Computed values

With r2SCAN-D4/SMD//B3LYP-D4, we obtain for the aqueous reaction in which NH3 breaks the Sn-O bond of the Sn(CH3)(OH)2-OSn(OH)2CH3 cluster (a model for a tin-oxo metal oxide resist) (3 additional explicit water molecules, 1 M etchant, pathway in which the metal first binds the incoming group) (remark: this method missed its lab check; includes the metal's uptake of water; the metal may hold too few waters; forms with a further bridge, which can be much lower, were left out) a relative free energy of the product complex (PC) at 25 °C, with the sum of the isolated reactants set to zero of -16.4 kJ mol⁻¹. Calculations on the cleavage of the In–As bond by H2SO4 in water for the In(OH)2(H2O)-AsH2 cluster model of InAs (3 additional explicit water molecules, 1 M preassociated etchant, incoming ligand binds to the metal first) with r2SCAN-D4/SMD//B3LYP-D4 (remark: this method missed its lab check; includes the metal's uptake of water; the metal may hold too few waters) yield a relative free energy of the product complex (PC) at 25 °C, with the sum of the isolated reactants set to zero of -32.2 kJ mol⁻¹. Calculations on the aqueous cleavage of the Ti-N bond of Ti(OOH)(OH)2-NHTi(OH)3 (a cluster model of titanium nitride in peroxide) by HF2⁻ (3 additional explicit water molecules, 1 M etchant, pathway in which the metal first binds the incoming group) with LC-ωPBE-D3(BJ)/SMD//B3LYP-D4 (remark: this method missed its lab check; includes the metal's uptake of water; the metal may hold too few waters; forms with a further bridge, which can be much lower, were left out) yield a relative free energy of the product complex (PC) at 25 °C, with the sum of the isolated reactants set to zero of -78.0 kJ mol⁻¹. Calculations on aqueous-phase rupture of the Si–O linkage in Si(OH)2F-OSiH3, a cluster mimicking SiO2, by a pair of HF molecules (microsolvated by 3 additional H2O, c(preassociated etchant) = 1 mol/L, associative path) with ωB97M-V/C-PCM//B3LYP-D4 (remark: this method missed its lab check) yield a relative free energy of the product complex (PC) at 25 °C, with the sum of the isolated reactants set to zero of 12.5 kJ mol⁻¹. Calculations on the aqueous cleavage of the Hf-O bond of Hf(OH)3-OTi(OH)3 (a cluster model of doped or mixed HfO2) by HCl (3 additional explicit water molecules, 1 M preassociated etchant, incoming ligand binds to the metal first) with ωB97M-V/C-PCM//B3LYP-D4 (remark: this method missed its lab check; includes the metal's uptake of water; the metal may hold too few waters; forms with a further bridge, which can be much lower, were left out) yield a relative free energy of the product complex (PC) at 25 °C, with the sum of the isolated reactants set to zero of -61.7 kJ mol⁻¹. With DLPNO-CCSD(T)/CBS//B3LYP-D4 plus ωB97M-V/SMD solvation, we obtain for the aqueous SiF3-SnH3 + F⁻ reaction (Si–Sn cleavage, SiGeSn cluster model) (extra explicit waters: 3, etchant: 1 M, mechanism: associative) (remark: this method missed its lab check) a relative free energy of the product complex (PC) at 25 °C, with the sum of the isolated reactants set to zero of -111.5 kJ mol⁻¹. With ωB97M-V/SMD//B3LYP-D4, we obtain for Si–O cleavage by H3PO4 at Si(OH)2-O in the Si(OH)2O(SiH2O)2 ring (strained-SiO2 cluster model, aqueous) (extra explicit waters: 3, etchant: 1 M, mechanism: associative) (remark: this method missed its lab check) a relative free energy of the product complex (PC) at 25 °C, with the sum of the isolated reactants set to zero of 10.4 kJ mol⁻¹. With ωB97M-V/C-PCM//B3LYP-D4, we obtain for the aqueous cleavage of the Si-N bond of Si(OH)3-NHSiH3 (a cluster model of silicon nitride) by NH2OH (by its O) (extra explicit waters: 3, etchant: 1 M, mechanism: associative) (remark: this method missed its lab check) a relative free energy of the product complex (PC) at 25 °C, with the sum of the isolated reactants set to zero of 0.9 kJ mol⁻¹. Calculations on Si–Ge bond cleavage in SiH2(OH)-GeH3 (a cluster model of SiGe) by HF2⁻ in aqueous solution (extra explicit waters: 3, etchant: 1 M, mechanism: associative) with ωB97M-V/SMD//B3LYP-D4 (remark: this method missed its lab check) yield a relative free energy of the product complex (PC) at 25 °C, with the sum of the isolated reactants set to zero of -96.9 kJ mol⁻¹. With ωB97M-V/C-PCM//B3LYP-D4, we obtain for the hydrolytic scission of the Si–N linkage of Si(OSiH3)3-NHSiH3, a molecular model of silicon oxynitride, facilitated by H3PO4 in aqueous medium (extra explicit waters: 3, etchant: 1 M, mechanism: associative) (remark: this method missed its lab check) a relative free energy of the product complex (PC) at 25 °C, with the sum of the isolated reactants set to zero of -10.6 kJ mol⁻¹. With r2SCAN-D4/SMD//B3LYP-D4, we obtain for the aqueous cleavage of the P-O bond of PO(OH)2-OSi(OH)3 (a cluster model of phosphosilicate glass) by HF with H3O⁺ (microsolvated by 3 additional H2O, c(preassociated etchant) = 1 mol/L, associative path) (remark: this method missed its lab check) a relative free energy of the product complex (PC) at 25 °C, with the sum of the isolated reactants set to zero of -6.2 kJ mol⁻¹. With ωB97M-V/C-PCM//B3LYP-D4, we obtain for water attack on SiF3–OB(OH)2 with Si–O bond rupture in the aqueous phase (molecular model of borosilicate glass) (associative route in pure H₂O, 3 explicit waters in addition to the reactants) (remark: this method missed its lab check) a relative free energy of the product complex (PC) at 25 °C, with the sum of the isolated reactants set to zero of 6.2 kJ mol⁻¹. Calculations on the aqueous oxidation of the Si-H bond of Si(SiH3)(NH2)(OH)-H (a cluster model of silicon with nitrogen) by H2O2 (stepwise oxidation mechanism, 3 additional explicit waters, etchant concentration 1 mol/L) with PBE0-D3(BJ)/SMD//B3LYP-D4 (remark: this method missed its lab check) yield a relative free energy of the product complex (PC) at 25 °C, with the sum of the isolated reactants set to zero of -430.3 kJ mol⁻¹. Calculations on the aqueous cleavage of the Si-Si bond of Si(SiH3)(OH)F-SiH3 (a cluster model of silicon) by HF2⁻ (3 further explicit waters, etchant at 1 mol/L, associative path) with r2SCAN-D4/SMD//B3LYP-D4 (remark: this method missed its lab check) yield a relative free energy of the product complex (PC) at 25 °C, with the sum of the isolated reactants set to zero of -123.6 kJ mol⁻¹. Calculations on HF2⁻-mediated Si–O bond scission in aqueous Si(OH)3-OAl(OH)2(H2O) (a molecular model of aluminum silicate) (extra explicit waters: 3, etchant: 1 M, mechanism: associative) with PBE0-D3(BJ)/SMD//B3LYP-D4 (remark: this method missed its lab check; includes the metal's uptake of water; the metal may hold too few waters; forms with a further bridge, which can be much lower, were left out) yield a relative free energy of the product complex (PC) at 25 °C, with the sum of the isolated reactants set to zero of -19.9 kJ mol⁻¹. With ωB97M-V/SMD//B3LYP-D4, we obtain for the aqueous oxidation of the Ge-S bond of GeH2(OH)-SGeH3 (a cluster model of GeS2) by H2O2 (3 further explicit waters, etchant at 1 mol/L, multistep oxidation) (remark: this method missed its lab check) a relative free energy of the product complex (PC) at 25 °C, with the sum of the isolated reactants set to zero of -159.0 kJ mol⁻¹. With LC-ωPBE-D3(BJ)/SMD//B3LYP-D4, we obtain for the Hf-O bond-breaking step in the wet etch of HfF3-OSi(OH)3 (cluster model of Hf silicate) by aqueous H2O2 (O-O bond retained) (3 additional explicit water molecules, 1 M etchant, pathway in which the metal first binds the incoming group) (remark: this method missed its lab check; includes the metal's uptake of water; the metal may hold too few waters; forms with a further bridge, which can be much lower, were left out) a relative free energy of the product complex (PC) at 25 °C, with the sum of the isolated reactants set to zero of -57.4 kJ mol⁻¹. Calculations on the aqueous cleavage of the Si-N bond of Si(NH2)(OH)2-NHSiH3 (a cluster model of silicon nitride) by H3PO4 (3 further explicit waters, etchant at 1 mol/L, associative path) with ωB97M-V/C-PCM//B3LYP-D4 (remark: this method missed its lab check) yield a relative free energy of the product complex (PC) at 25 °C, with the sum of the isolated reactants set to zero of -17.8 kJ mol⁻¹. With ωB97M-V/SMD//B3LYP-D4, we obtain for Y–O bond cleavage in Y(OH)2(H2O)-OY(OH)2(H2O) (a cluster model of Y2O3) by H2O2 in aqueous solution with the reagent's O–O bond left intact (3 additional explicit water molecules, 1 M etchant, pathway in which the metal first binds the incoming group) (remark: this method missed its lab check; includes the metal's uptake of water; the metal may hold too few waters; forms with a further bridge, which can be much lower, were left out) a relative free energy of the product complex (PC) at 25 °C, with the sum of the isolated reactants set to zero of -41.2 kJ mol⁻¹. With DLPNO-CCSD(T)/CBS//B3LYP-D4 plus ωB97M-V/SMD solvation, we obtain for the rupture of the Si–N linkage upon HF2⁻ attack on Si(NHSiH3)2F–NHSiH3 (a molecular model of silicon nitride) in aqueous media (extra explicit waters: 3, etchant: 1 M, mechanism: associative) (remark: this method missed its lab check) a relative free energy of the product complex (PC) at 25 °C, with the sum of the isolated reactants set to zero of -44.7 kJ mol⁻¹. Calculations on the aqueous cleavage of the Si-O bond of SiF3-OPO(OH)2 (a cluster model of phosphosilicate glass) by water (3 further explicit waters, in pure water, associative path) with r2SCAN-D4/SMD//B3LYP-D4 (remark: this method missed its lab check) yield a relative free energy of the product complex (PC) at 25 °C, with the sum of the isolated reactants set to zero of -45.3 kJ mol⁻¹. Calculations on breaking of the Si–O bond in the SiO2 model compound SiF3-OSiH3 by HF combined with HCl under aqueous conditions (microsolvated by 3 additional H2O, c(preassociated etchant) = 1 mol/L, associative path) with r2SCAN-D4/SMD//B3LYP-D4 (remark: this method missed its lab check) yield a relative free energy of the product complex (PC) at 25 °C, with the sum of the isolated reactants set to zero of 25.4 kJ mol⁻¹. With ωB97M-V/SMD//B3LYP-D4, we obtain for the aqueous cleavage of the In-O bond of In(OH)2(H2O)-OGa(OH)2(H2O) (a cluster model of an oxide of In, Ga, Zn or Sn, such as IGZO or ITO) by H2O2 (keeping its O-O bond) (3 additional explicit water molecules, 1 M etchant, pathway in which the metal first binds the incoming group) (remark: this method missed its lab check; includes the metal's uptake of water; the metal may hold too few waters; forms with a further bridge, which can be much lower, were left out) a relative free energy of the product complex (PC) at 25 °C, with the sum of the isolated reactants set to zero of -10.9 kJ mol⁻¹. Calculations on the aqueous cleavage of the Si-Si bond of Si(OH)-Si across the dimer of a nine-atom cage cut from Si(100) and capped with H (a cluster model of silicon) by F⁻ (extra explicit waters: 3, etchant: 1 M, mechanism: associative) with ωB97M-V/SMD//B3LYP-D4 (remark: this method missed its lab check) yield a relative free energy of the product complex (PC) at 25 °C, with the sum of the isolated reactants set to zero of -56.9 kJ mol⁻¹. Calculations on Y–O bond cleavage in Y(OH)2(H2O)-OY(OH)2(H2O) (a cluster model of Y2O3) by HF2⁻ in aqueous solution (3 additional explicit water molecules, 1 M etchant, pathway in which the metal first binds the incoming group) with ωB97M-V/SMD//B3LYP-D4 (remark: this method missed its lab check; includes the metal's uptake of water; the metal may hold too few waters; forms with a further bridge, which can be much lower, were left out) yield a relative free energy of the product complex (PC) at 25 °C, with the sum of the isolated reactants set to zero of -91.5 kJ mol⁻¹. With DLPNO-CCSD(T)/CBS//B3LYP-D4 plus ωB97M-V/SMD solvation, we obtain for the aqueous cleavage of the Si-Si bond of Si(OH)3-SiH3 (a cluster model of silicon) by HF (4 further explicit waters, etchant at 1 mol/L, associative path) (remark: this method missed its lab check) a relative free energy of the product complex (PC) at 25 °C, with the sum of the isolated reactants set to zero of -116.5 kJ mol⁻¹. Calculations on H3O⁺-mediated hydrolysis of the Si–O bond of the SiO_xN_y model cluster SiF3-OSi(NH2)3 in water (extra explicit waters: 3, etchant: 1 M, mechanism: associative) with r2SCAN-D4/SMD//B3LYP-D4 (remark: this method missed its lab check) yield a relative free energy of the product complex (PC) at 25 °C, with the sum of the isolated reactants set to zero of -31.4 kJ mol⁻¹. With LC-ωPBE-D3(BJ)/SMD//B3LYP-D4, we obtain for the breaking of the silicon–oxygen bond of Si(OH)3–OB(OH)2, a molecular model of borosilicate glass, by solvent water with the aid of H3PO4 (extra explicit waters: 3, etchant: 1 M, mechanism: associative) (remark: this method missed its lab check) a relative free energy of the product complex (PC) at 25 °C, with the sum of the isolated reactants set to zero of 26.9 kJ mol⁻¹. With ωB97M-V/C-PCM//B3LYP-D4, we obtain for the aqueous Si(GeH3)2F-GeH3 + F⁻ reaction (Si–Ge cleavage, SiGe cluster model) (extra explicit waters: 3, etchant: 1 M, mechanism: associative) (remark: this method missed its lab check) a relative free energy of the product complex (PC) at 25 °C, with the sum of the isolated reactants set to zero of -81.2 kJ mol⁻¹. Calculations on the cleavage of the Si–Ge bond by HF in water for the SiH2F-GeH3 cluster model of SiGe (extra explicit waters: 3, etchant: 1 M, mechanism: associative) with ωB97M-V/C-PCM//B3LYP-D4 (remark: this method missed its lab check) yield a relative free energy of the product complex (PC) at 25 °C, with the sum of the isolated reactants set to zero of -74.5 kJ mol⁻¹. With r2SCAN-D4/SMD//B3LYP-D4, we obtain for aqueous-phase acidic hydrolysis of the silicon–nitrogen bond by H3O⁺ in silicon nitride modeled as the Si(NH2)3-NH2 cluster (extra explicit waters: 3, etchant: 1 M, mechanism: associative) (remark: this method missed its lab check) a relative free energy of the product complex (PC) at 25 °C, with the sum of the isolated reactants set to zero of -144.0 kJ mol⁻¹. With PBE0-D3(BJ)/SMD//B3LYP-D4, we obtain for the cleavage of the Si(OH)F-Si backbond by HF2⁻ in water on an edge of the H-capped Si10 cage model of Si(100) (extra explicit waters: 3, etchant: 1 M, mechanism: associative) (remark: this method missed its lab check) a relative free energy of the product complex (PC) at 25 °C, with the sum of the isolated reactants set to zero of -71.6 kJ mol⁻¹.